Simulation summary

r²SCAN run on τ4-FeAl3Si2 (No. 60), cobalt dopant on an iron site, 1 out of 4 finished: substitution energy = -0.3 eV
optPBE-vdW run on ordered W0.2Mo0.8N (No. 187), carbon dopant on a nitrogen site (site 3 of 3), 1 out of 20 (remark: doubtful: it includes the strain energy of another functional's geometry) finished: substitution energy = -0.2 eV
HSE run on K2NaIrCl6 (No. 87), sulfur dopant on a chlorine site (2-fold site), 1 out of 18 (remark: doubtful: it includes the strain energy of another functional's geometry) finished: substitution energy = 2.2 eV
r²SCAN run on ordered Ga0.625Al0.375P0.75As0.25 (No. 8), silicon dopant on a phosphorus site (site 4 of 6), 1 out of 12 finished: substitution energy = 2.0 eV
r2SCAN+D3(BJ) run on Ga3PAsSb (No. 4), tellurium dopant on an antimony site, 1 out of 8 (remark: doubtful) finished: substitution energy = 0.4 eV
r²SCAN run on Fe3Co3PdNi9 (Pm), Pt substituting for Co (next to 1 Co, 2 Fe, 7 Ni and 2 Pd), 1 in 6 finished: substitution energy = -0.3 eV
GGA-PBEsol run on BaSrSnO4 (Cmcm), La substituting for Sr, 1 in 6 finished: substitution energy = -0.1 eV
GGA-PBEsol run on ordered Cd0.5Hg0.5S0.5Se0.5 (No. 6), gold dopant on a cadmium site (site 1 of 2), 1 out of 8 (remark: doubtful: it includes the strain energy of another functional's geometry) finished: substitution energy = 2.1 eV